{"formula": "a-Ga–Sb–Te–Se (24 at.% Ga, 18 at.% Sb, 25 at.% Te and 33 at.% Se)", "xc": "r2SCAN with HSE06's shift", "remark": "a learned potential made the glass", "n at 1550 nm": 3.224}
{"formula": "a-Ge–Si–Se–S (28 at.% Ge, 24 at.% Si, 38 at.% Se and 10 at.% S)", "xc": "r2SCAN with HSE06's shift", "remark": "a learned potential made the glass", "n at 1550 nm": 2.913}
{"formula": "a-Si–Te–Se (33 at.% Si, 6 at.% Te and 61 at.% Se)", "xc": "r2SCAN with HSE06's shift", "remark": "a learned potential made the glass", "n at 1550 nm": 2.143}
{"formula": "a-Ge–Si–Te–S (31 at.% Ge, 9 at.% Si, 43 at.% Te and 17 at.% S)", "xc": "r2SCAN with HSE06's shift", "remark": "a learned potential made the glass", "n at 1550 nm": 3.527}